DFT results

Within RPBE-D3//r2SCAN+rVV10, Ga(CH3)3/GaSb(110) (clean surface) (coverage 0.63 per nm², reacted: split into GaC2H6 (on Sb) and CH3 (on Ga), 1 Ga-C bond opened) (remark: the same calculation in r2SCAN+rVV10 missed its lab check; other products may be lower) is found to have an adsorption energy with surface reaction, referenced to the gas-phase molecule (exothermic negative) of -1.00 eV.

Within r2SCAN with HSE06 band edges, interstitial Zn (Zn_i) in cubic ordered Ga0.75Al0.25P in P-43m, #215 (alloy with ordered site occupancies) (remark: a lower state may be missing; the guest may have taken a host atom's site) is found to have a zero-phonon energy for hole capture at a centre of charge 0 of 1.24 eV, an E_rel (h⁺ capture at q = 0) of 0.66 eV and a 300 K emission peak width (FWHM) for capture of a VBM hole by the 0 charge state of 0.44 eV.

A primary knock-on antimony atom in Sb2Te3 (antimony telluride) (tetradymite-type (R-3m), 6-fold Te coordination of the PKA, 140 atoms, 0 K, r2SCAN+rVV10 lattice constants, PKA direction [-0.49 -0.51 1 -0.26] in four-index hexagonal notation, 24° from the nearest PKA→neighbour bond vector, passing 1.3 Å from the Te atom 2.9 Å along its path, one run with E_PKA = 13.1 eV) was studied in r2SCAN molecular dynamics, where its excess potential energy over the defect-free crystal at t = 78.09 fs equals 7.05 eV, its excess potential energy over the defect-free crystal at t = 113.96 fs equals 7.17 eV, its excess potential energy over the defect-free crystal at t = 172.74 fs equals 7.88 eV, its excess potential energy over the defect-free crystal at t = 261.74 fs equals 8.90 eV, its excess potential energy over the defect-free crystal at t = 389.24 fs equals 8.16 eV and its excess potential energy over the defect-free crystal at t = 576.74 fs equals 6.77 eV.

The etch step *AsH2 + *AsH → *As + AsH3(g) (AsH3 forming from AsH2 and a neighbouring AsH; once the site has reacted with 3 HBr) on bare GaAs(110) (1.35 nm² cell) was studied in r2SCAN+rVV10 (remark: not checked against measurements; a better way to the gas may need less; the initial surface may have a lower form), where its overall energy barrier (largest increase from any state to a subsequent one, including desorption) equals 1.40 eV.